Simulation summary

Within DFT (PBEsol), TaK2SbO6 in No. 123 (+1% uniaxial strain along [110]) is found to have an electron band mass of 0.23 m_0.
ZrAl2BaO6 in No. 121 was studied in r2SCAN meta-GGA, where its electron band mass equals 1.85 m_0.